Relaxed structures from a DFT study of these cases:
- B on Si's site with added H near the interface of pseudomorphic Si0.75Ge0.25 on Si(001)
- B on Si's site near the interface of pseudomorphic Si0.75Ge0.25 on Si(001)

They can include metastable forms and reference structures, such as a clean host or a free molecule. Learned potentials proposed many of the starting structures, and made any amorphous part.

A periodic cell (BGe30Si209, net moment 1 μB), relaxed in r2SCAN:
240
Lattice="12.174 0 0 0 12.174 0 0 0 32.9198" pbc="T T T"
Si 7.915 0.601 0.693
Si 11.564 1.856 0.699
Si 3.038 3.034 0.716
Si 6.68 4.289 0.696
Ge 10.343 5.477 0.721
Si 1.829 6.686 0.714
Si 5.469 7.928 0.711
Ge 9.121 9.137 0.719
Ge 0.628 10.311 0.696
Si 4.27 11.567 0.72
Ge 0.012 0.028 2.096
Si 3.658 1.218 2.089
Ge 7.309 2.446 2.091
Si 10.967 3.636 2.115
Si 2.406 4.854 2.07
Si 6.105 6.112 2.064
Si 9.749 7.313 2.128
Si 1.229 8.483 2.116
Si 4.856 9.741 2.097
Si 8.473 10.981 2.096
Ge 4.249 5.5 3.45
Si 7.912 6.713 3.45
Si 1.864 0.613 3.479
Si 5.47 1.8 3.472
Si 9.163 3.031 3.489
Si 0.604 4.279 3.473
Si 11.581 7.898 3.488
Si 3.039 9.14 3.478
Si 6.673 10.355 3.473
Ge 10.308 11.57 3.508
Si 7.297 8.521 4.809
Si 10.973 9.714 4.845
Si 2.463 10.978 4.842
Si 6.087 0.006 4.854
Si 9.719 1.246 4.91
Ge 1.208 2.438 4.882
Ge 4.868 3.631 4.889
Ge 8.532 4.883 4.868
Si 0.005 6.084 4.873
Si 3.611 7.324 4.855
Si 7.887 0.64 6.243
Si 1.825 6.691 6.245
Ge 5.481 7.888 6.222
Ge 9.14 9.083 6.224
Ge 0.618 10.372 6.244
Si 4.262 11.617 6.219
Si 11.535 1.83 6.287
Si 3.031 3.053 6.298
Si 6.708 4.256 6.277
Si 10.383 5.469 6.268
Si 3.655 1.23 7.638
Si 7.301 2.443 7.639
Si 2.429 4.883 7.642
Si 6.079 6.057 7.644
Si 9.727 7.253 7.644
Si 1.213 8.509 7.611
Ge 4.88 9.79 7.622
Ge 8.533 10.976 7.641
Si 12.168 0.035 7.667
Si 10.957 3.656 7.658
Si 1.835 0.634 9.01
Si 5.476 1.858 9.002
Si 9.125 3.035 9.017
Si 0.616 4.269 9.021
Si 4.263 5.446 9.009
Si 7.906 6.651 8.995
Ge 11.566 7.913 9.032
Ge 3.013 9.154 9.034
Si 6.707 10.348 9.033
Si 10.37 11.583 9.052
Ge 6.112 0.031 10.4
Si 9.713 1.223 10.403
Si 1.253 2.459 10.382
Si 4.865 3.65 10.411
Si 8.482 4.848 10.377
Si 0.042 6.074 10.422
Ge 3.659 7.272 10.434
Ge 7.302 8.492 10.414
Si 10.952 9.767 10.431
Si 2.387 11.006 10.411
Si 7.927 0.648 11.829
Ge 11.59 1.799 11.761
Si 3.044 3.054 11.789
Si 6.689 4.261 11.782
Ge 10.324 5.508 11.751
Si 1.836 6.652 11.838
Si 5.491 7.846 11.841
Si 9.136 9.162 11.796
Si 0.612 10.342 11.787
Ge 4.232 11.606 11.81
Si 1.244 8.521 13.141
Si 3.646 1.282 13.212
Si 7.265 2.468 13.188
Ge 10.951 3.662 13.194
Si 2.5 4.855 13.219
Si 6.053 6.026 13.226
Si 9.691 7.339 13.157
Ge 4.878 9.714 13.197
Si 8.521 10.98 13.168
Si 0.013 12.141 13.18
Si 1.841 0.573 14.526
Si 9.082 3.083 14.541
Si 0.659 4.24 14.526
Si 7.895 6.701 14.532
Ge 11.555 7.936 14.517
Si 10.354 11.561 14.525
Si 3.034 9.069 14.565
Si 6.718 10.392 14.563
Ge 5.412 2.033 14.687
Si 4.332 5.271 14.695
Si 6.069 0.048 15.909
Ge 9.729 1.238 15.914
Ge 1.302 2.436 15.94
B 4.86 3.698 15.936
Si 8.433 4.873 15.923
Ge 12.172 6.055 15.932
Si 3.668 7.227 15.895
Si 7.295 8.537 15.903
Si 10.944 9.771 15.925
Si 2.447 10.93 15.901
Si 3.286 3.123 17.142
Si 6.487 4.205 17.118
Si 7.881 0.603 17.298
Si 11.595 1.839 17.299
Si 10.286 5.447 17.279
Si 1.862 6.687 17.299
Si 5.47 7.905 17.262
Si 9.123 9.127 17.27
Si 0.614 10.354 17.268
Si 4.266 11.564 17.268
Si 0.004 0.003 18.64
Si 3.673 1.268 18.578
Si 7.255 2.479 18.58
Si 10.944 3.652 18.646
Si 2.477 4.831 18.598
Si 6.073 6.044 18.579
Si 9.73 7.298 18.63
Si 1.219 8.525 18.63
Si 4.866 9.735 18.624
Si 8.513 10.952 18.639
Si 1.852 0.635 19.959
Si 5.482 1.82 19.982
Si 9.095 3.042 19.965
Si 0.633 4.253 19.964
Si 4.267 5.48 19.985
Si 7.892 6.671 19.962
Si 11.566 7.906 19.983
Si 3.045 9.133 19.991
Si 6.689 10.336 19.994
Si 10.347 11.56 19.991
Si 9.719 1.22 21.336
Si 1.216 2.436 21.343
Si 4.869 3.65 21.344
Si 8.515 4.866 21.343
Si 0.013 6.078 21.335
Si 3.651 7.303 21.349
Si 7.295 8.501 21.339
Si 10.954 9.733 21.348
Si 2.441 10.977 21.334
Si 6.086 12.172 21.349
Si 7.911 0.601 22.712
Si 11.556 1.827 22.696
Si 3.043 3.045 22.707
Si 6.695 4.255 22.71
Si 10.354 5.471 22.695
Si 1.827 6.695 22.709
Si 5.476 7.908 22.713
Si 9.125 9.117 22.703
Si 0.613 10.355 22.698
Si 4.262 11.567 22.71
Si 12.166 0.003 24.064
Si 3.648 1.22 24.072
Si 7.302 2.43 24.073
Si 10.954 3.65 24.067
Si 2.432 4.869 24.072
Si 6.085 6.082 24.074
Si 9.742 7.296 24.065
Si 1.217 8.528 24.066
Si 4.868 9.739 24.071
Si 8.519 10.947 24.07
Si 1.82 0.611 25.431
Si 5.476 1.824 25.435
Si 9.13 3.039 25.434
Si 0.606 4.261 25.433
Si 4.26 5.476 25.436
Si 7.917 6.69 25.432
Si 11.566 7.914 25.43
Si 3.042 9.131 25.433
Si 6.694 10.344 25.435
Si 10.346 11.562 25.433
Si 9.737 1.215 26.799
Si 1.214 2.437 26.799
Si 4.867 3.65 26.798
Si 8.519 4.864 26.799
Si 12.171 6.088 26.797
Si 3.649 7.305 26.795
Si 7.306 8.518 26.795
Si 10.955 9.738 26.797
Si 2.431 10.96 26.794
Si 6.083 12.172 26.798
Si 7.909 0.608 28.162
Si 11.565 1.828 28.164
Si 3.043 3.044 28.162
Si 6.692 4.257 28.163
Si 10.345 5.475 28.161
Si 1.826 6.697 28.16
Si 5.479 7.909 28.155
Si 9.13 9.132 28.162
Si 0.61 10.348 28.159
Si 4.256 11.566 28.162
Si 0.003 0.001 29.524
Si 3.65 1.221 29.529
Si 7.298 2.432 29.529
Si 10.955 3.654 29.532
Si 2.435 4.873 29.523
Si 6.077 6.084 29.523
Si 9.732 7.301 29.521
Si 1.219 8.525 29.524
Si 4.871 9.735 29.517
Si 8.519 10.96 29.527
Si 1.827 0.61 30.893
Si 5.474 1.828 30.901
Si 9.124 3.041 30.892
Si 0.615 4.265 30.89
Si 4.255 5.48 30.897
Si 7.902 6.697 30.883
Si 11.563 7.909 30.877
Si 3.053 9.126 30.887
Si 6.691 10.351 30.887
Si 10.351 11.574 30.885
Si 8.494 4.868 32.241
Si 0.017 6.098 32.248
Si 7.274 8.517 32.244
Si 10.952 9.737 32.223
Si 2.472 10.961 32.243
Si 9.742 1.22 32.262
Si 1.219 2.439 32.257
Si 4.856 3.655 32.266
Si 3.648 7.305 32.268
Si 6.085 12.172 32.261

A periodic cell (BGe30Si209, charge -1), relaxed in r2SCAN:
240
Lattice="12.174 0 0 0 12.174 0 0 0 32.9198" pbc="T T T"
Si 7.913 0.599 0.693
Si 11.561 1.853 0.699
Si 3.035 3.032 0.716
Si 6.678 4.287 0.695
Ge 10.341 5.475 0.72
Si 1.827 6.684 0.713
Si 5.467 7.926 0.711
Ge 9.119 9.135 0.718
Ge 0.626 10.309 0.696
Si 4.267 11.564 0.72
Ge 0.012 0.026 2.097
Si 3.658 1.215 2.088
Ge 7.309 2.443 2.091
Si 10.967 3.633 2.115
Si 2.406 4.851 2.07
Si 6.104 6.109 2.063
Si 9.75 7.31 2.128
Si 1.229 8.481 2.116
Si 4.856 9.739 2.096
Si 8.473 10.979 2.096
Ge 4.248 5.497 3.45
Si 7.91 6.711 3.449
Si 1.863 0.61 3.479
Si 5.469 1.797 3.472
Si 9.162 3.029 3.489
Si 0.603 4.276 3.472
Si 11.58 7.896 3.488
Si 3.039 9.137 3.478
Si 6.672 10.352 3.473
Ge 10.307 11.568 3.509
Si 7.298 8.517 4.808
Si 10.974 9.71 4.845
Si 2.464 10.975 4.842
Si 6.088 0.002 4.853
Si 9.72 1.242 4.91
Ge 1.21 2.435 4.883
Ge 4.87 3.627 4.889
Ge 8.533 4.879 4.867
Si 0.007 6.08 4.872
Si 3.614 7.321 4.855
Si 7.887 0.636 6.243
Si 1.826 6.687 6.244
Ge 5.481 7.885 6.223
Ge 9.138 9.08 6.224
Ge 0.618 10.369 6.245
Si 4.262 11.614 6.219
Si 11.535 1.827 6.287
Si 3.032 3.05 6.298
Si 6.708 4.253 6.277
Si 10.383 5.466 6.268
Si 3.658 1.226 7.637
Si 7.303 2.439 7.638
Si 2.433 4.879 7.641
Si 6.082 6.053 7.642
Si 9.73 7.248 7.643
Si 1.216 8.504 7.609
Ge 4.883 9.786 7.622
Ge 8.535 10.971 7.641
Si 12.17 0.03 7.666
Si 10.959 3.652 7.658
Si 1.835 0.632 9.01
Si 5.476 1.855 9.002
Si 9.125 3.032 9.016
Si 0.617 4.266 9.021
Si 4.265 5.444 9.01
Si 7.907 6.648 8.995
Ge 11.567 7.91 9.031
Ge 3.012 9.151 9.033
Si 6.707 10.346 9.033
Si 10.368 11.581 9.051
Ge 6.116 0.027 10.399
Si 9.716 1.219 10.401
Si 1.256 2.455 10.38
Si 4.868 3.645 10.409
Si 8.485 4.844 10.375
Si 0.044 6.07 10.42
Ge 3.663 7.267 10.432
Ge 7.305 8.488 10.412
Si 10.954 9.762 10.428
Si 2.39 11.001 10.408
Si 7.926 0.649 11.829
Ge 11.589 1.799 11.76
Si 3.044 3.053 11.787
Si 6.69 4.26 11.781
Ge 10.323 5.508 11.75
Si 1.836 6.651 11.837
Si 5.491 7.845 11.841
Si 9.136 9.162 11.795
Si 0.611 10.34 11.786
Ge 4.231 11.605 11.809
Si 1.246 8.518 13.137
Si 3.648 1.277 13.209
Si 7.268 2.464 13.187
Ge 10.955 3.659 13.192
Si 2.502 4.852 13.215
Si 6.055 6.023 13.223
Si 9.693 7.336 13.153
Ge 4.88 9.711 13.194
Si 8.522 10.977 13.164
Si 0.015 12.135 13.175
Si 1.837 0.574 14.523
Si 9.08 3.087 14.539
Si 0.657 4.244 14.525
Si 7.894 6.703 14.531
Ge 11.555 7.938 14.516
Si 10.352 11.563 14.523
Si 3.033 9.069 14.563
Si 6.716 10.395 14.561
Ge 5.408 2.035 14.684
Si 4.33 5.273 14.694
Si 6.069 0.048 15.906
Ge 9.729 1.238 15.909
Ge 1.303 2.433 15.934
B 4.864 3.694 15.93
Si 8.435 4.874 15.921
Ge 0.002 6.054 15.929
Si 3.67 7.225 15.892
Si 7.295 8.537 15.899
Si 10.944 9.771 15.921
Si 2.446 10.928 15.897
Si 3.281 3.127 17.137
Si 6.484 4.211 17.117
Si 7.877 0.608 17.295
Si 11.591 1.843 17.295
Si 10.284 5.452 17.278
Si 1.859 6.692 17.299
Si 5.468 7.909 17.26
Si 9.12 9.131 17.268
Si 0.611 10.359 17.266
Si 4.263 11.567 17.265
Si 0.003 0.006 18.637
Si 3.672 1.269 18.574
Si 7.255 2.481 18.577
Si 10.945 3.654 18.643
Si 2.48 4.833 18.595
Si 6.072 6.046 18.577
Si 9.729 7.3 18.627
Si 1.219 8.528 18.628
Si 4.864 9.737 18.622
Si 8.51 10.954 18.635
Si 1.848 0.64 19.956
Si 5.479 1.825 19.979
Si 9.093 3.048 19.963
Si 0.631 4.258 19.961
Si 4.263 5.486 19.983
Si 7.889 6.676 19.961
Si 11.563 7.911 19.981
Si 3.042 9.139 19.991
Si 6.685 10.341 19.992
Si 10.343 11.564 19.988
Si 6.082 0.002 21.347
Si 9.717 1.223 21.334
Si 1.214 2.439 21.34
Si 4.867 3.653 21.342
Si 8.513 4.868 21.341
Si 0.011 6.081 21.332
Si 3.648 7.306 21.348
Si 7.291 8.504 21.337
Si 10.951 9.736 21.346
Si 2.438 10.98 21.332
Si 7.906 0.604 22.71
Si 11.552 1.83 22.694
Si 3.039 3.049 22.705
Si 6.69 4.258 22.709
Si 10.35 5.474 22.693
Si 1.823 6.7 22.708
Si 5.471 7.911 22.712
Si 9.12 9.12 22.701
Si 0.608 10.359 22.697
Si 4.257 11.571 22.709
Si 12.162 0.005 24.063
Si 3.645 1.223 24.07
Si 7.299 2.432 24.072
Si 10.951 3.652 24.066
Si 2.429 4.872 24.071
Si 6.081 6.084 24.073
Si 9.738 7.298 24.064
Si 1.213 8.53 24.064
Si 4.864 9.741 24.07
Si 8.515 10.95 24.069
Si 1.815 0.613 25.429
Si 5.471 1.826 25.434
Si 9.126 3.041 25.432
Si 0.602 4.263 25.432
Si 4.255 5.478 25.435
Si 7.912 6.691 25.431
Si 11.56 7.916 25.429
Si 3.037 9.133 25.432
Si 6.689 10.346 25.434
Si 10.341 11.564 25.431
Si 6.079 -0.001 26.797
Si 9.733 1.216 26.799
Si 1.211 2.438 26.798
Si 4.863 3.651 26.797
Si 8.515 4.865 26.798
Si 12.167 6.089 26.796
Si 3.646 7.306 26.794
Si 7.302 8.518 26.794
Si 10.951 9.739 26.797
Si 2.427 10.961 26.793
Si 7.904 0.608 28.161
Si 11.561 1.828 28.163
Si 3.039 3.044 28.161
Si 6.688 4.257 28.162
Si 10.341 5.475 28.159
Si 1.821 6.698 28.159
Si 5.474 7.909 28.154
Si 9.125 9.132 28.161
Si 0.605 10.349 28.158
Si 4.252 11.566 28.161
Si 0 0.001 29.523
Si 3.647 1.22 29.528
Si 7.295 2.431 29.528
Si 10.952 3.653 29.532
Si 2.432 4.873 29.523
Si 6.075 6.084 29.523
Si 9.729 7.301 29.52
Si 1.216 8.524 29.523
Si 4.868 9.735 29.516
Si 8.516 10.959 29.526
Si 1.824 0.608 30.892
Si 5.47 1.826 30.9
Si 9.121 3.04 30.891
Si 0.611 4.264 30.89
Si 4.252 5.479 30.896
Si 7.899 6.696 30.882
Si 11.559 7.908 30.876
Si 3.049 9.125 30.886
Si 6.687 10.349 30.885
Si 10.347 11.572 30.884
Si 8.492 4.867 32.24
Si 0.015 6.097 32.248
Si 7.273 8.516 32.244
Si 10.95 9.735 32.223
Si 2.47 10.959 32.242
Si 9.74 1.218 32.261
Si 1.217 2.437 32.257
Si 4.854 3.653 32.265
Si 3.647 7.304 32.267
Si 6.084 12.171 32.26

A periodic cell (BGe30Si209, charge -1), relaxed in HSE06:
240
Lattice="12.174 0 0 0 12.174 0 0 0 32.9198" pbc="T T T"
Si 7.914 0.599 0.688
Si 11.563 1.855 0.694
Si 3.037 3.031 0.712
Si 6.679 4.289 0.69
Ge 10.342 5.475 0.717
Si 1.829 6.684 0.71
Si 5.468 7.927 0.707
Ge 9.12 9.136 0.715
Ge 0.629 10.308 0.692
Si 4.27 11.565 0.716
Ge 0.012 0.026 2.093
Si 3.659 1.215 2.085
Ge 7.31 2.444 2.087
Si 10.969 3.632 2.113
Si 2.405 4.85 2.065
Si 6.106 6.111 2.058
Si 9.751 7.31 2.127
Si 1.231 8.478 2.114
Si 4.856 9.739 2.093
Si 8.47 10.98 2.093
Ge 4.248 5.497 3.446
Si 7.91 6.711 3.445
Si 1.865 0.611 3.477
Si 5.468 1.795 3.47
Si 9.164 3.028 3.488
Si 0.603 4.277 3.47
Si 11.582 7.894 3.487
Si 3.039 9.137 3.476
Si 6.67 10.352 3.471
Ge 10.305 11.569 3.509
Si 7.296 8.516 4.803
Si 10.974 9.708 4.843
Si 2.466 10.975 4.838
Si 6.087 0.002 4.851
Si 9.717 1.244 4.912
Ge 1.208 2.435 4.883
Ge 4.868 3.625 4.889
Ge 8.533 4.879 4.867
Si 0.006 6.079 4.872
Si 3.61 7.321 4.853
Si 7.883 0.637 6.243
Si 1.824 6.686 6.244
Ge 5.479 7.883 6.222
Ge 9.137 9.076 6.223
Ge 0.618 10.37 6.244
Si 4.261 11.617 6.217
Si 11.532 1.827 6.29
Si 3.029 3.05 6.302
Si 6.708 4.251 6.279
Si 10.385 5.464 6.27
Si 3.656 1.226 7.639
Si 7.301 2.438 7.64
Si 2.43 4.879 7.643
Si 6.08 6.049 7.644
Si 9.728 7.243 7.645
Si 1.213 8.502 7.609
Ge 4.881 9.787 7.621
Ge 8.535 10.97 7.64
Si 12.168 0.032 7.67
Si 10.958 3.651 7.661
Si 1.833 0.633 9.012
Si 5.474 1.857 9.004
Si 9.122 3.03 9.018
Si 0.616 4.266 9.023
Si 4.263 5.44 9.012
Si 7.904 6.644 8.996
Ge 11.565 7.909 9.034
Ge 3.009 9.151 9.036
Si 6.707 10.346 9.035
Si 10.368 11.581 9.054
Ge 6.114 0.028 10.403
Si 9.714 1.217 10.404
Si 1.257 2.455 10.382
Si 4.866 3.644 10.412
Si 8.481 4.841 10.377
Si 0.045 6.068 10.424
Ge 3.661 7.265 10.436
Ge 7.304 8.485 10.415
Si 10.953 9.763 10.434
Si 2.385 11.003 10.411
Si 7.927 0.649 11.834
Ge 11.588 1.796 11.763
Si 3.042 3.054 11.792
Si 6.688 4.259 11.785
Ge 10.32 5.508 11.753
Si 1.835 6.648 11.844
Si 5.49 7.841 11.848
Si 9.134 9.163 11.8
Si 0.61 10.34 11.79
Ge 4.227 11.605 11.814
Si 1.246 8.517 13.141
Si 3.646 1.279 13.215
Si 7.267 2.465 13.191
Ge 10.955 3.659 13.197
Si 2.505 4.851 13.221
Si 6.055 6.02 13.229
Si 9.69 7.338 13.158
Ge 4.879 9.71 13.201
Si 8.522 10.977 13.17
Si 0.015 12.133 13.181
Si 1.837 0.572 14.528
Si 9.078 3.088 14.545
Si 0.66 4.242 14.53
Si 7.893 6.703 14.537
Ge 11.554 7.939 14.522
Si 10.351 11.562 14.528
Si 3.031 9.067 14.571
Si 6.718 10.394 14.568
Ge 5.408 2.039 14.693
Si 4.332 5.271 14.701
Si 6.069 0.048 15.912
Ge 9.729 1.239 15.916
Ge 1.308 2.432 15.942
B 4.867 3.696 15.938
Si 8.434 4.875 15.927
Ge 0.004 6.054 15.936
Si 3.671 7.224 15.898
Si 7.296 8.537 15.905
Si 10.944 9.773 15.928
Si 2.447 10.927 15.903
Si 3.287 3.129 17.144
Si 6.484 4.212 17.122
Si 7.877 0.607 17.303
Si 11.593 1.843 17.303
Si 10.284 5.451 17.284
Si 1.863 6.692 17.306
Si 5.468 7.91 17.265
Si 9.121 9.131 17.274
Si 0.612 10.36 17.272
Si 4.264 11.567 17.27
Si 0.005 0.006 18.643
Si 3.675 1.27 18.579
Si 7.256 2.482 18.581
Si 2.483 4.833 18.601
Si 6.074 6.047 18.581
Si 9.731 7.3 18.632
Si 1.222 8.529 18.633
Si 4.866 9.738 18.626
Si 8.512 10.953 18.641
Si 10.946 3.655 18.65
Si 1.851 0.641 19.961
Si 5.481 1.825 19.984
Si 9.094 3.048 19.968
Si 0.633 4.259 19.966
Si 4.266 5.487 19.988
Si 7.891 6.677 19.965
Si 11.566 7.912 19.985
Si 3.044 9.14 19.995
Si 6.687 10.341 19.997
Si 10.345 11.564 19.993
Si 9.72 1.224 21.337
Si 1.217 2.441 21.344
Si 4.87 3.654 21.345
Si 8.516 4.87 21.344
Si 0.015 6.082 21.336
Si 7.295 8.505 21.341
Si 10.955 9.737 21.35
Si 2.442 10.982 21.336
Si 6.087 0.003 21.35
Si 3.652 7.308 21.352
Si 7.91 0.605 22.713
Si 11.556 1.831 22.696
Si 3.043 3.05 22.708
Si 6.694 4.26 22.711
Si 10.353 5.476 22.695
Si 1.827 6.701 22.711
Si 5.475 7.913 22.715
Si 9.124 9.121 22.704
Si 0.613 10.36 22.699
Si 4.261 11.572 22.712
Si 12.167 0.007 24.064
Si 3.649 1.224 24.072
Si 7.303 2.433 24.073
Si 10.955 3.654 24.067
Si 2.433 4.873 24.072
Si 6.086 6.085 24.074
Si 9.743 7.299 24.065
Si 1.218 8.532 24.066
Si 4.869 9.743 24.072
Si 8.52 10.951 24.07
Si 1.82 0.615 25.43
Si 5.476 1.827 25.434
Si 9.13 3.043 25.433
Si 0.606 4.264 25.432
Si 4.259 5.479 25.435
Si 7.917 6.692 25.431
Si 11.565 7.918 25.429
Si 3.042 9.135 25.432
Si 6.694 10.348 25.435
Si 10.346 11.565 25.432
Si 6.083 0 26.797
Si 9.738 1.218 26.798
Si 1.215 2.44 26.797
Si 4.868 3.652 26.797
Si 8.519 4.866 26.797
Si 12.172 6.091 26.795
Si 3.65 7.307 26.793
Si 7.307 8.52 26.794
Si 10.956 9.741 26.796
Si 2.432 10.963 26.793
Si 7.908 0.61 28.159
Si 11.565 1.83 28.162
Si 3.043 3.046 28.16
Si 6.692 4.258 28.161
Si 10.345 5.476 28.158
Si 1.826 6.7 28.157
Si 5.479 7.91 28.152
Si 9.13 9.133 28.16
Si 0.61 10.35 28.157
Si 4.256 11.568 28.16
Si 0.004 0.002 29.52
Si 3.651 1.222 29.526
Si 7.298 2.432 29.526
Si 10.955 3.655 29.53
Si 2.435 4.874 29.52
Si 6.078 6.085 29.52
Si 9.732 7.302 29.517
Si 1.22 8.526 29.521
Si 4.871 9.736 29.513
Si 8.52 10.961 29.524
Si 1.827 0.61 30.889
Si 5.473 1.828 30.897
Si 9.123 3.04 30.887
Si 0.615 4.265 30.886
Si 4.255 5.481 30.893
Si 7.901 6.697 30.878
Si 11.563 7.908 30.872
Si 3.054 9.125 30.883
Si 6.69 10.35 30.882
Si 10.351 11.574 30.88
Si 8.493 4.867 32.235
Si 0.019 6.098 32.243
Si 7.273 8.516 32.239
Si 10.952 9.736 32.217
Si 2.475 10.96 32.237
Si 9.742 1.219 32.257
Si 1.219 2.438 32.252
Si 4.855 3.654 32.262
Si 3.649 7.305 32.264
Si 6.086 12.171 32.256
